Re segregated at the Σ5 (310)[001] symmetric tilt grain boundary in bcc Mo, 0.78 nm² per solute atom by PBEsol (remark: the same calculation in r2SCAN missed its lab check) → solute binding energy at the most stable site relative to a substitutional site in bulk Mo, negative if bound -0.17 eV